optB88-vdW on rev-vdW-DF2 geometries run on clean molybdenum (110) surface, ordered monolayer of the carboxylic acid C12H24O2 (R-COOH → RCOO* + ½ H2, R = undecyl), Γ = 3.58 molecules nm⁻², 1/cell (remark: this kind of calculation missed its lab check; such changes were mostly too negative; noisy by about 0.05 eV; a carboxylate has bent over, and binds through its carbon too) finished: work function change upon coating = -0.83 eV
HSE06-D3//r2SCAN+rVV10 run on NO adsorbed on α-quartz SiO2(0001) with 9.7 geminal silanols per nm², coverage 0.70 per nm², intact (remark: the same calculation in r2SCAN+rVV10 missed its lab check) finished: Ead (negative values indicate attraction to the surface) = -0.14 eV
r2SCAN ΔSCF on r2SCAN+rVV10 geometries run on pristine (0001) facet of α-phase Al2O3, O atom (bonded to H and C) of intact adsorbed acetic acid, adsorbed at an areal density of 0.73/nm² (remark: at best metastable, as a reacted form is lower) finished: O 1s initial-state shift vs. the substrate line = 4.38 eV
HSE06 on r2SCAN geometries run on AlN (P6_3mc), ordered Si-for-Al substitution (1 per 8 Al sites), WZ structure, P3m1 Al7SiN8 cell, charge state q = 0, tension ∥ [0001], other σij = 0 (remark: not checked against measurements; earlier instabilities weren't tested) finished: ideal tensile strength estimated at the r2SCAN peak strain = 32.4 GPa
ωB97M-V/C-PCM//B3LYP-D4 run on aqueous germanium–germanium bond oxidation in the GeH2F–GeH3 cluster model of Ge with peracetic acid as the oxidant, multistep oxidation in 1 M etchant with 3 extra explicit solvent waters (remark: this method missed its lab check) finished: Gibbs energy change ΔG for forming the prereaction complex from the separated reactants at 25 °C = 36.5 kJ mol⁻¹, ΔG of the adduct intermediate with respect to the separate reactants at 25 °C = 63.4 kJ mol⁻¹, free energy of the product complex with respect to the isolated reactants at 25 °C = -342.7 kJ mol⁻¹
r2SCAN-D4//ωB97X-D3(BJ) run on gas-phase dissociative ionization e⁻ + ZnEtF → ZnEt + F⁺ + 2 e⁻ (remark: not checked against measurements) finished: thermochemical threshold at 0 K = 22.96 eV
transition-state theory on HSE06-D3(BJ)//r2SCAN+rVV10 run on non-crystalline InGaZnO4 with 6.9 surface OH groups per square nanometer, reaction C3H9OSi* + H* → C3H10OSi at a full inhibitor layer of (dimethylamino)trimethylsilane (bound by SiMe3(NMe2) + H* → SiC3H9* + C2H7N; 3.4 per nm²), 1.16 nm² supercell (remark: r2SCAN+rVV10 missed its lab check on layers' densities and losses; one patch of a glass that a learned potential made; the loss may only thin the layer; the saddle may be that of another motion; the slab has a lower form) finished: common logarithm of the net per-site reaction rate in s⁻¹ at 150 °C, competition from other reactions ignored = -14.2, common logarithm of the net per-site reaction rate in s⁻¹ at 250 °C, competition from other reactions ignored = -8.0, common logarithm of the net per-site reaction rate in s⁻¹ at 350 °C, competition from other reactions ignored = -3.7, common logarithm of the net per-site reaction rate in s⁻¹ at 450 °C, competition from other reactions ignored = -0.7
harmonic transition-state theory on optB88-vdW//rev-vdW-DF2 run on IrCl(CO)3(ad) + H(ad) → Ir(CO)3(ad) + HCl(ad) on IrSi(011) (Si termination, b < a < c) (remark: the same calculation in rev-vdW-DF2 missed its lab check on barriers; the barrier may be too low, as DFT didn't follow the whole path; a much lower path may exist) finished: lg(kf/s⁻¹) at 200 °C, site-normalised, unit coverages = 0.2, lg(kf/s⁻¹) at 300 °C, site-normalised, unit coverages = 2.6, lg(kf/s⁻¹) at 400 °C, site-normalised, unit coverages = 4.2, log10 kb (s⁻¹ per site, unit coverages) at 300 °C = 7.9